Calculations on Nb5B4N2 [Immm] with r²SCAN yield a bulk modulus B of 301 GPa. With r²SCAN, we obtain for CaCoO3 [Pnma] a bulk modulus B of 189 GPa. With r2SCAN+U, we obtain for Ba2 Fe1 O6 Sb1 [Fm-3m, No. 225] a bulk modulus B of 157 GPa. Calculations on CoPdH2 [C2/m] with r²SCAN yield a bulk modulus B of 145 GPa.